Cu3S2 [#113] was studied in r²SCAN, where its mass per unit volume equals 5.53 g/cc, its energy relative to the most stable decomposition products equals -14 meV atom⁻¹, its atomisation energy per atom equals 3.79 eV atom⁻¹ and its density of states at the Fermi level equals 0.66 per eV per atom.
Ge6Pt11 [#38] was studied in GGA-PBEsol, where its mass per unit volume equals 15.96 g/cc, its energy relative to the most stable decomposition products equals 37 meV atom⁻¹ and its density of states at the Fermi level equals 0.21 per eV per atom.
Within r²SCAN, AlGa2Ir2 [#71] is found to have a mass per unit volume of 13.06 g/cc, an atomisation energy per atom of 5.30 eV atom⁻¹ and a density of states at the Fermi level of 0.197 per eV per atom.
Al2Ga2MnRh2 [#166] was studied in r²SCAN, where its mass per unit volume equals 7.28 g/cc, its energy relative to the most stable decomposition products equals 49 meV atom⁻¹, its atomisation energy per atom equals 4.55 eV atom⁻¹ and its density of states at the Fermi level equals 0.27 per eV per atom.
Within r²SCAN, BeLiN4PSn [#82] is found to have a mass per unit volume of 4.59 g/cc, an energy relative to the most stable decomposition products of 37 meV atom⁻¹ and an atomisation energy per atom of 4.61 eV atom⁻¹.
PdBi3 [Cmce] (no spin) was studied in r²SCAN, where its mass per unit volume equals 11.24 g/cc, its atomisation energy per atom equals 2.81 eV atom⁻¹ and its density of states at the Fermi level equals 0.491 per eV per atom.
Zr3Sn [Cmcm] was studied in r²SCAN, where its mass per unit volume equals 7.03 g/cc, its energy relative to the most stable decomposition products equals 42 meV atom⁻¹, its atomisation energy per atom equals 5.46 eV atom⁻¹ and its density of states at the Fermi level equals 0.64 per eV per atom.
Within r2SCAN+rVV10, Cs2Mn4Se5 [#87] is found to have a mass per unit volume of 4.51 g/cc, an energy relative to the most stable decomposition products of 17 meV atom⁻¹ and an atomisation energy per atom of 3.79 eV atom⁻¹.
Ir2MoOs [#10] was studied in r²SCAN, where its mass per unit volume equals 19.37 g/cc, its energy relative to the most stable decomposition products equals 89 meV atom⁻¹, its atomisation energy per atom equals 7.22 eV atom⁻¹ and its density of states at the Fermi level equals 0.55 per eV per atom.
Within r²SCAN, Cu4LaPt [#216] is found to have a mass per unit volume of 10.66 g/cc, an energy relative to the most stable decomposition products of 111 meV atom⁻¹, an atomisation energy per atom of 4.51 eV atom⁻¹ and a density of states at the Fermi level of 0.60 per eV per atom.
Within r²SCAN, Au6Sn5 [#15] is found to have a mass per unit volume of 11.82 g/cc, an energy relative to the most stable decomposition products of 63 meV atom⁻¹, an atomisation energy per atom of 3.40 eV atom⁻¹ and a density of states at the Fermi level of 0.34 per eV per atom.
Within r²SCAN, RbS3Zr2 [#164] is found to have a mass per unit volume of 4.60 g/cc, an energy relative to the most stable decomposition products of 66 meV atom⁻¹, an atomisation energy per atom of 5.23 eV atom⁻¹ and a density of states at the Fermi level of 0.25 per eV per atom.